Within DFT-LDA, ordered Cd0.5Hg0.5Te [No. 156] (+1% biaxial strain in the (0001) plane) is found to have a lowest ω_opt(Γ) (< 0 if imaginary) of 22.90 cm-1.

Within DFT (PBE), beryllium [No. 194] (remark: doubtful; without LO-TO splitting) is found to have a highest optical phonon frequency at Γ of 792 cm-1.

MnFe2Pt [No. 156] was studied in DFT (PBE) (remark: doubtful), where its magnetic moment per atom equals 2.09 μ_B/atom.

Zr3CN2 [No. 164] was studied in DFT (r2SCAN), where its theoretical density equals 6.986 g/cm³ and its mean nearest-neighbour distance equals 2.297 Å.